Simulation summary

1. AlLaBaO4 (I4mm, #107), neutral Ba vacancy, cell size N_atoms = 35: DFT-PBEsol total magnetic moment per cell 1.972 Bohr magnetons, maximum atom-resolved spin moment 0.166 Bohr magnetons
2. TaNbO5 (Pm), Zr substituting for Ta, 1 in 4: DFT-PBE (remark: doubtful) total magnetic moment per cell 0.250 Bohr magnetons, maximum atom-resolved spin moment 0.024 Bohr magnetons
3. Ag5O6I (R-3c, #167), neutral native O interstitial, cell size N_atoms = 24: DFT-PBEsol total magnetic moment per cell 2.094 Bohr magnetons, maximum atom-resolved spin moment 0.527 Bohr magnetons
4. ordered PbBr0.5I1.5 (P3m1, #156), neutral Br vacancy, cell size N_atoms = 24: PBE+D3(BJ) total magnetic moment per cell 1 Bohr magnetons, maximum atom-resolved spin moment 0.123 Bohr magnetons